Simulation summary

At the ωB97M-V/SMD//B3LYP-D4 level, transition state 2 for aqueous-phase rupture of the Hf–O bond by F⁻ in a Hf(OH)$_3$-OHf(OH)$_3$ cluster representing HfO$_2$ (4 further explicit waters, etchant at 1 mol/L, a path on which the metal first binds the new group; at this point: Hf-O breaks) shows a Hf-O Wiberg bond order (bond to the leaving group) of 0.11, an intrinsic atomic orbital charge on the central Hf of 1.72 e and an intrinsic atomic orbital charge on the leaving O of -0.85 e.